CCSD(T)//PBE0-D3(BJ) run on gas-phase reaction AsH3 + NH3 → AsH2(NH2) + H2 (remark: not checked against measurements) finished: reaction enthalpy at 298 K = 56.3 kJ/mol
PBE0-D3(BJ) on r2SCAN+rVV10 geometries run on amorphous fluorinated silicon oxide (SiOF) with 7 at.% fluorine (simulation cell Si36F8O68), reaction Si-F + H2O → Si-OH + HF of one molecule with one Si-F bond, r(Si–F) = 1.59 Å, one bond selected for low ETS, attacked Si CN = 1 (F) + 3 (O), leaving F CN = 1 (Si) (remark: the glass is a bond-switching model) finished: theoretical gap of the cell at Γ (before the molecule comes) = 8.41 eV, theoretical gap of the cell at Γ (with the molecule beside it, before it reacts) = 7.97 eV, theoretical gap of the cell at Γ (at the transition state) = 8.38 eV, theoretical gap of the cell at Γ (in the product) = 8.38 eV
PBE0-D3(BJ)//ωB97X-D3(BJ) run on gas-phase dissociative ionization e⁻ + Ga(OEt)3 → Ga(OEt)2 + OEt⁺ (rearranged) + 2 e⁻ (remark: not checked against measurements) finished: thermochemical threshold energy at 0 K = 9.90 eV
HISS run on β-Si3N4 [P6_3/m], Pb incorporated on the Si sublattice, spin-polarized, total moment 1 μB at charge state -1 and 0 μB at charge state -2 (remark: one charge is never the lowest (negative U); it has rearranged away from the named sites; one vibration describes it poorly; from an extrapolated curve; such barriers missed their lab check, and real ones can be far lower) finished: classical capture barrier from the configuration-coordinate curves (hole capture at charge -2) = 2.41 eV
r2SCAN+rVV10 run on rutile TiO2 with 2 Al for Ti and 1 O vacancy in 16 formula units, lowest arrangement found, (110) film at 0% biaxial strain, space group Fmm2, the ideal rutile cell's axes a ≤ b (remark: not checked against measurements; functionals disagree on whether it's polar; for one orientation of the dopants; undoped rutile TiO2 comes out much too soft; includes local shifts around the defects) finished: mean polar displacement of Ti along a = 0.033 Å, mean polar displacement of Ti along b = 0.033 Å, mean polar displacement of Ti along c = 0.000 Å
r2SCAN+rVV10 run on pseudomorphic Pt on bare ZrN(100) (remark: this method missed its lab check on wetting; includes a change of the substrate itself) finished: energy per atom to add monolayer 1 from the unstrained bulk metal (negative if it wets) = 0.77 eV, energy per atom to add monolayer 2 from the unstrained bulk metal = 0.21 eV, change in surface energy from the first monolayer, against the bulk metal = 1.18 J/m², binding energy per atom of the first monolayer against free atoms (positive if bound) = 5.34 eV
a mean-field microkinetic model on optB88-vdW//rev-vdW-DF2 (worse than guessing on published processes) run on thermal atomic layer deposition of Ru on Ru(10-15) using CpRu(CO)2Et and CH3OH, doses: 10 Pa for 2 s then 100 Pa for 10 s, with 5 s purges (remark: this model missed its lab check; every site acts as a step edge in the model; the precursor already loosens a ligand as it lands; the model has no sink for the precursor's carbon, so any that stays limits growth; no growth of Ru, with solid C favoured; that may be false, as this functional puts deposition too far uphill) finished: net Ru growth per cycle (100 °C) = 0.00 atoms/nm², net Ru growth per cycle (200 °C) = 0.00 atoms/nm², net Ru growth per cycle (300 °C) = 0.00 atoms/nm², net Ru growth per cycle (400 °C) = 0.00 atoms/nm²
DD-r2SCAN run on monoclinic HfO2 [P2_1/c], Ni incorporated on the Hf sublattice, spin-polarized, total moment 2 μB at charge state 0 and 1 μB at charge state -1 (remark: the spin is unsure; a lower electronic state was found; such values missed their lab check) finished: emission width at 0 K (electron capture at charge 0) = 0.53 eV
rev-vdW-DF2 run on reaction Mo((CH3)3CNH)(NH2)* → Mo((CH3)3CN)(NH2)* + H* on Mo/N-terminated β-Mo2N(001) (remark: the barrier may be too low, as DFT didn't follow the whole path) finished: N-H distance in the transition state (breaking bond) = 1.43 Å, magnitude of the transition state's imaginary frequency (rigid slab) = 1256 cm-1, net Bader charge on the adsorbate in the transition state = -0.52 e, zero-point correction to the forward barrier = -0.18 eV
r2SCAN run on amorphous InGaZnO4, In atom (bonded to 5 O; to 6 O without the defect; 2.48 Å from the defect) at an O vacancy (charge +2; the missing O was bonded to 1 In, 1 Ga and 1 Zn; nearest metals Zn at 2.0 Å, Ga at 2.3 Å, In at 2.5 Å, Ga at 3.1 Å and Ga at 3.3 Å) (remark: such values missed their lab check, which had only other elements; a learned potential made the glass) finished: quadrupole coupling C_Q of ¹¹⁵In = 335 MHz, field-gradient asymmetry η = 0.65
r2SCAN+rVV10 run on Ce-doped tetragonal HfO2 (P42/nmc) with 6.25% of the cation sites substituted, lattice-matched to the polar phase's (001) plane under +2% biaxial strain, own minimum-energy orientation, cation disorder from a single Hf30Ce2O64 SQS (remark: the tetragonal cell is distorted, and is tetragonal only on average) finished: density = 9.892 g/cm³, effective polar phonon frequency = 335 cm-1
ωB97M-V//ωB97X-D3(BJ) run on gas-phase protolysis Cu(Me-amd) + CH3OH → Cu(CH3O) + HMe-amd, HMe-amd: N,N'-dimethylacetamidine, Me-amd: N,N'-dimethylacetamidinate (remark: this method missed its lab check on transition metals' reaction enthalpies) finished: reaction enthalpy at 298 K = 53.2 kJ/mol, Gibbs energy of reaction at 100 °C and 1 bar = 48.2 kJ/mol, Gibbs energy of reaction at 200 °C and 1 bar = 46.6 kJ/mol, Gibbs energy of reaction at 300 °C and 1 bar = 45.0 kJ/mol, Gibbs energy of reaction at 400 °C and 1 bar = 43.3 kJ/mol